Formula; Case; Method; Remark; Result
a-In-Ga-O (cation ratio In:Ga = 1:2); "O atom (bonded to 1 In and 3 Ga; to 1 In and 2 Ga without the defect; 3.59 Å from the defect) at an O vacancy holding one H (charge -1; as H on metal; the missing O was bonded to 2 In and 2 Ga; nearest metals Ga at 1.9 Å, Ga at 2.4 Å, In at 2.5 Å, In at 2.6 Å and In at 2.7 Å)"; LAK on r2SCAN geometries; "such values missed their lab check; a learned potential made the glass; metals trap two of the electrons, and in HSE06 such forms are almost never as stable as charge +1"; ¹⁷O quadrupolar coupling constant C_Q -2.16 MHz
N2O adsorbed on Ru(0001); -; RPBE//rev-vdW-DF2; "the same calculation in rev-vdW-DF2 missed its lab check; some starts fell apart, so it may be short-lived"; "binding energy to the surface (negative if bound) -0.20 eV; ΔE_f (vs. NH3(g), H2O(g), H2(g)) 4.16 eV"